[HSE06@PBE] Os4GeSi3 [R3]: theoretical energy band gap = 0.89 eV